PBEsol on HSE06 geometries run on monoclinic hafnium(IV) oxide (P2_1/c), La_Hf-Ta_Hf pair, charge +1, spin 1/2, about C1 symmetry, nucleus: La with 7 O at 2.29 to 2.42 Å, part of the defect, 2.35 Å from the atom with the most spin finished: local spin population from Voronoi analysis = 0.028 electrons
r2SCAN run on Al2O3 (R-3c), cleavage through a sheet of Ca on Al sites in the (01-12) plane, corundum-type structure, 2.05 Ca per nm² or 1 per 2 primitive cells of the plane, neutral cell, cut between atomic planes 1.35 Å apart, with O outermost on both sides (remark: on a k-mesh that may miss the band edges) finished: calculated band gap at a rigid opening of 2.2 Å = 0.11 eV
r2SCAN-D4//ωB97X-D3(BJ) run on the product complex of the gas-phase ligand exchange HfHI3 + SiH4 → HfH2I2 + SiH3I, singlet (remark: not checked against measurements) finished: enthalpy relative to the separated reactants at 298 K = 92.5 kJ mol⁻¹
r2SCAN+rVV10 run on H-terminated Ge(100)-(2×1) (one H per dimer atom), etch step (*Ge)2(*GeH)GeH + Br(g) → (*Ge)2(*GeH)Ge• + HBr(g) (Br• taking H), 1.28 nm² supercell (remark: not checked against measurements; the path is probably at a poor site) finished: desorption energy E_des of the volatile product = 0.28 eV
HSE06 on r2SCAN geometries run on Si-substituted GaAlAs2 (P-4m2, 6.25% of the As sublattice, dopant concentration 1.4×10²¹ cm⁻³), ordered-alloy model without spin-orbit coupling, periodic arrangement of neutral dopant atoms, undoped bulk r2SCAN cell dimensions (remark: not checked against measurements) finished: E_V − E_F = 0.242 eV, E_C − E_F = 1.953 eV
HISS run on V_Si near the SiO2/4H-SiC(1-100) interface, interface 1, 2.8 Å deep in SiC (4H polytype), site with C coordination number 4 (remark: one site in one model; the defect moves or rebonds away from this site; the same calculation in HSE06 missed its lab check) finished: (+2/+1) charge transition level above the VBM of 4H-SiC = 1.32 eV, (+1/-1) charge transition level above the VBM of 4H-SiC = 2.12 eV
LDA run on HfO2:(Y,W) in the polar Pca2₁ phase, on 12.5% and 6.25% of cation sites respectively, unstressed, one Hf26Y4W2O64 SQS, uniform polarization inversion, polar → tetragonal → reversed polar (remark: not checked against measurements) finished: energy of the switched state relative to the initial state, with the dopant sites unchanged = -1.1 meV per formula unit, ferroelectric polarization P_s along c, half of the total reversal 2P_s = 53.1 μC cm⁻²
ωB97M-V//ωB97X-D3(BJ) run on gaseous GaMe2(hmds), name: (bis(trimethylsilyl)amido)dimethylgallium (remark: not checked against measurements) finished: IP_ad = 7.67 eV, adiabatic electron affinity = 0.14 eV, anion VDE = 1.30 eV
rev-vdW-DF2 run on solid Ca(C11H14F6NO3)2 (C11H14F6NO3 has SMILES CCOCCOCCN=C(C=C([O-])C(F)(F)F)C(F)(F)F), molecular crystal (space group P21, 4 formula units/primitive cell), hypothetical packing transplanted from the Ba analogue (remark: this method missed its lab check on differences between like compounds; this functional's sublimation energies depend on the pseudopotentials) finished: E_sub (no ZPE or thermal corrections) = 138.3 kJ mol⁻¹, enthalpy of sublimation at 298 K, estimated as the static sublimation energy minus 2RT = 133.4 kJ mol⁻¹, intermolecular cohesive energy (molecules fixed in their crystal conformation) = 189.3 kJ mol⁻¹, energy of the gas-phase optimised molecule relative to the isolated molecule in its crystal conformation = -51.0 kJ mol⁻¹
r2SCAN run on amorphous phase of In-Ga-Zn-O with 1:3:6 cation stoichiometry, O atom (bonded to 2 Ga and 2 Zn; 2.98 Å from the defect) at an O vacancy holding one H (charge +1; as H on metal; the missing O was bonded to 2 Ga and 2 Zn; nearest metals Zn at 1.8 Å, Ga at 1.9 Å, Ga at 2.4 Å, Zn at 2.4 Å and Ga at 3.5 Å) (remark: such values missed their lab check; a learned potential made the glass) finished: ¹⁷O quadrupole coupling constant (C_Q) = -2.00 MHz, η_Q = 0.53
HSE06 on r2SCAN geometries run on amorphous In-Zn oxide (In:Zn = 1:2), O atom (bonded to 4 Zn; 3.66 Å from the defect) at an O vacancy holding one H (charge +1; as H on metal; the missing O was bonded to 4 Zn; nearest metals Zn at 1.8 Å, Zn at 1.8 Å, Zn at 2.0 Å, Zn at 2.4 Å and Zn at 3.1 Å) (remark: such values missed their lab check; a learned potential made the glass) finished: ¹⁷O quadrupole coupling constant (C_Q) = 2.68 MHz
DD-r2SCAN run on rutile germanium(IV) oxide, Sc_Ge, most stable configuration of each charge state (remark: not checked against measurements) finished: relaxation volume for q = -1, E_F at the VBM = 9.1 Å3, relaxation volume in charge state -1 with the Fermi level at the conduction band minimum = 0.7 Å3, dE_f/dε_∥ ((001) biaxial strain, tension positive, charge state -1, E_F = E_VBM) = -170 meV/%, strain derivative of the defect formation energy under uniaxial tension along [100], charge state -1, Fermi level at the VBM = -45 meV/%
r2SCAN with half a core hole run on a-In-Zn-O (cation ratio In:Zn = 5:1), O atom (of a hydroxyl; neighbours In at 2.24 Å (which has 6 O), In at 2.37 Å (6 O), In at 2.46 Å (6 O); H at 0.971 Å; 0.97 Å from the defect) at interstitial H (charge +1; as a hydroxyl; nearest metals In at 2.7 Å, Zn at 2.7 Å, In at 2.8 Å, In at 2.9 Å and In at 3.2 Å), 1 eV broadening, energies calibrated against the measured ZnO peak (remark: such values missed their lab check; a learned potential made the glass; includes a lasting rearrangement of the glass) finished: O K-edge absorption threshold (taken at a cross-section of 0.25 Mb) = 533.33 eV, centre of gravity of the oxygen K-edge X-ray absorption spectrum over 528–548 eV = 539.48 eV, E_peak (O K-edge XAS, peak 1 of 2) = 535.8 eV, O K-edge XAS peak position (peak 2 of 2) = 539.5 eV
r2SCAN+rVV10//rev-vdW-DF2 run on CCHCC on Al/Ir-terminated IrAl(110) with 15.6 preadsorbed Al atoms/nm², 1.02 nm² surface supercell (remark: the same calculation in rev-vdW-DF2 missed its lab check on clean surfaces; an adsorbed state may be short-lived) finished: formation energy relative to CH4(g) and H2(g) = 6.76 eV, change in adsorbate binding energy from the clean surface (positive = weakened, negative = strengthened) = -0.33 eV
HSE06 run on cubic BAs (F-43m), Ti on B's site (remark: this method missed its lab check) finished: maximum stable charge state, q_max = 1 e, minimum stable charge state = -1 e
r2SCAN run on a-Ga-Zn-O (cation ratio Ga:Zn = 1:5), O atom (bonded to 1 Ga and 3 Zn; 3.32 Å from the defect) at an O vacancy (charge +2; the missing O was bonded to 1 Ga and 2 Zn; nearest metals Zn at 2.0 Å, Zn at 2.7 Å, Ga at 2.7 Å, Zn at 2.8 Å and Zn at 3.0 Å) (remark: such values missed their lab check; a learned potential made the glass; includes a lasting rearrangement of the glass) finished: ¹⁷O quadrupole coupling constant (C_Q) = 3.29 MHz, η_Q = 0.66
r2SCAN run on hafnium zirconate (Pc), Ti_Hf-Y_Hf pair, ferroelectric orthorhombic phase with alternating (001) planes of Hf and Zr, q = -1 (remark: such values missed their lab check) finished: initial-state chemical shift of the oxygen 1s binding energy for one atom 0.9 Å from the centre of the defect, referenced to the perfect lattice = 0.16 eV, initial-state chemical shift of the oxygen 1s binding energy for one atom 2.2 Å from the centre of the defect, referenced to the perfect lattice = -0.34 eV, oxygen 1s initial-state core-level shift (CLS) in binding energy with respect to the pristine crystal, for the one atom with the lower value among 2 inequivalent types 2.5 Å from the center of the defect = -0.47 eV, initial-state O 1s core-level shift (CLS, binding-energy scale) from pristine bulk for one atom in the shell 2.5 Å from the defect center, higher in value of the shell's 2 site classes = 0.08 eV, initial-state chemical shift of the oxygen 1s binding energy for one atom 2.6 Å from the centre of the defect, referenced to the perfect lattice = -0.13 eV, initial-state chemical shift of the oxygen 1s binding energy for one atom 2.8 Å from the centre of the defect, referenced to the perfect lattice = -0.46 eV
r2SCAN+rVV10 run on As substituting for Si at the coincidence interface of B20 CoSi(001) with two sheets of graphene, substitution at the most compressed Si site, coverage one solute per 0.77 nm², 4:15 surface-cell coincidence, twist 15°, graphene strained 0.8%/-3% (remark: not checked against measurements; an idealized interface, with no sites tried inside the graphene; r2SCAN probably overstates its magnetism; may not be fully relaxed; the host has moments that may be an artifact; the interface was relaxed in a higher electronic state) finished: impurity segregation energy with respect to a substitutional lattice site in bulk CoSi (negative if bound) = -0.06 eV
PBEsol run on amorphous InGaZnO4 with 6.9 OH/nm², band of the bend of OH bonded to Ga and W (the 3rd highest in wavenumber of 3 such; one mode per cell) at the reacting site after the step O-WF5* + H2O → O-WF4(OH)* + HF (earlier: WF6 binds at O-H and loses F as HF), 1.2 nm² supercell (remark: such values missed their lab check in r2SCAN+rVV10; one small patch, and a learned potential made the glass; the product may have lower forms) finished: band position (harmonic approximation) = 501 cm⁻¹
r2SCAN+rVV10//rev-vdW-DF2 run on the reaction SiH3Cl* → SiH3* + Cl* on Co/Si-terminated CoSi(100) precovered with 3.2 Me-amd per nm², 1.56 nm² cell, Me-amd: N,N'-dimethylacetamidinate (remark: the same calculation in rev-vdW-DF2 missed its lab check on clean surfaces' barriers; the layer has a lower arrangement that the search missed; the slab's lower magnetic state isn't used) finished: transition-state energy referenced to the vapour-phase reactant = -0.10 eV
HSE06 at r2SCAN's lattice run on cubic gallium monoarsenide, C_As-Sn_Ga pair, charge 0, C3v symmetry, local vibrational mode: the highest of 2, 2-fold degenerate finished: harmonic frequency calculated in the 64-atom host supercell with one k-point = 573 cm⁻¹
LDA run on Gd-doped monoclinic Hf0.25Zr0.75O2 (P21/c) with Gd on 6.25% of cation sites and charge-compensating vacancies on 1.56% of O sites, fully relaxed Zr23Hf7Gd2O63 supercell, one special quasi-random structure (remark: not checked against measurements) finished: ΔE vs. Pca2_1 = -28.9 meV per formula unit
r2SCAN + Landauer transport run on B at the Σ5(001) twist GB in fcc Cu, interstitial site, solute coverage 1.56 atoms/nm² (remark: this method missed its lab check on pure metals' clean boundaries; the solute changed the boundary's structure; may not be converged) finished: increase in resistance-area product over the clean boundary = 0.034 fΩ m², resistance–area product (RA) = 0.192 fΩ m², ⟨R⟩, average electron reflection probability = 17.5 %, ballistic Landauer conductance per unit area = 0.9129 ×10¹⁵ S/m²
r2SCAN run on H interstitial near the amorphous HfO2/amorphous SiO2 interface, host a-HfO2, depth from interface 1: 0.1 Å, bonded neighbors: 1 O at q = +1, 1 Si at q = -1 (remark: one site in one model; a metastable level in HSE06; the H stays a proton, with its electrons on the stack's own atoms; the same calculation in HSE06 missed its lab check) finished: (+1/0) charge transition level above the VBM of amorphous HfO2 = 4.12 eV
HISS run on alpha-quartz silicon(IV) oxide, B_i, spin state with total moment 1 μB for defect charge +2 and 0 μB for defect charge +1, metastable form of the defect at charge +1 (remark: one charge is never the lowest (negative U); one vibration describes it poorly; such values missed their lab check) finished: S_HR in charge state +2, from the geometry of charge state +1 = 79, effective vibrational energy ħΩ of the charge +2 state along the +2/+1 configuration coordinate = 41 meV, S_HR in charge state +1, from the geometry of charge state +2 = 77, effective vibrational energy ħΩ of the charge +1 state along the +2/+1 configuration coordinate = 30 meV, emission FWHM at 0 K for electron capture in charge state +2 = 0.56 eV, full width at half maximum of the emission band at 0 K for hole capture at charge +1 = 0.68 eV
TASK on r2SCAN geometries run on In2O3 (Ia-3) with Ti on 1.56% of the In sites (4.8×10²⁰ cm⁻³), periodic array of neutral dopants, site beside 6 O, at the undoped r2SCAN lattice, site symmetry 2, no spin-orbit coupling (remark: the same calculation in HSE06 missed its lab check; another form is close in energy, and other methods may prefer it) finished: Burstein–Moss shift ΔE_BM (undoped host, rigid bands, same electron concentration) = 0.768 eV, m*_opt (undoped host, rigid bands, same electron concentration) = 0.345 m₀, unscreened plasmon energy of the undoped host at matched electron density in the rigid-band approximation (RBA) = 1.38 eV
r2SCAN run on F_O defect in a-Ga-Zn-O (Ga/Zn = 2/1), charge -1, as a fluoride ion, with two electrons trapped near it, with F bonded to Ga at 1.95 Å, Ga at 1.97 Å, Zn at 2.33 Å (remark: a learned potential made the glass) finished: highest harmonic vibrational frequency of the defect atoms (host fixed) = 432 cm⁻¹, net atomic charge of that F from Bader analysis = -0.80 e
PBE0-D3(BJ)/SMD//B3LYP-D4 with no outer waters run on aqueous conversion of [WF(OH)5]²⁻ (octahedral, triplet) to [WO2F(OH)]²⁻ (square planar, singlet), balancing H2O in the liquid state (remark: not checked against measurements) finished: standard ΔG at 25 °C = 6.1 kJ mol⁻¹
r2SCAN+rVV10 on rescaled rev-vdW-DF2 geometries run on substitutional S at the Si site 2.1 Å below the Sc-terminated ScSi(010) surface, b > a > c (remark: the same calculation in rev-vdW-DF2 missed its lab check on pure metals; run without spin, though it may be magnetic; reference state: run without spin, though it may be magnetic) finished: impurity segregation energy, E(this site) − E(same site type 5.4 Å deep) = -0.39 eV
G0W0@ωB97X-D3(BJ)//ωB97X-D3(BJ) run on gaseous Rh(acac)(C2H4), name: (acetylacetonato)(ethylene)rhodium (remark: not checked against measurements) finished: binding energy of the occupied level numbered 13 from the HOMO, degenerate sets counted once = 13.9 eV, binding energy of the occupied level numbered 14 from the HOMO, degenerate sets counted once = 14.3 eV, binding energy of the occupied level numbered 15 from the HOMO, degenerate sets counted once = 14.4 eV, binding energy of the occupied level numbered 16 from the HOMO, degenerate sets counted once = 14.5 eV, binding energy of the occupied level numbered 17 from the HOMO, degenerate sets counted once = 15.1 eV, binding energy of the occupied level numbered 18 from the HOMO, degenerate sets counted once = 15.6 eV
HSE06 run on O-deficient site (V_O) with 2 H added, close to the a-La2O3/a-SiO2 interface, a-SiO2 side of interface 1, d = 6.0 Å (remark: one site in one model; shallow levels aren't counted; the passivant doesn't stay bonded at the defect; includes a wider rearrangement of the stack) finished: stable charge state q at E_F = E_V (amorphous La2O3) = 4 e, stable charge state at the CBM of amorphous La2O3 = 0.00 e
TASK on r2SCAN geometries run on InAlP2 (space group P-4m2) in which Mg replaces 3.12% of the In atoms (3.4×10²⁰ cm⁻³), ordered-alloy model without spin-orbit coupling, periodic arrangement of neutral dopant atoms, undoped bulk r2SCAN cell dimensions (remark: the same calculation in HSE06 missed its lab check) finished: Drude effective mass for an equal density of holes in the rigid bands of the undoped host = 0.580 m₀, unscreened plasma frequency ħω_p (rigid-band model of the undoped host, same hole density) = 0.899 eV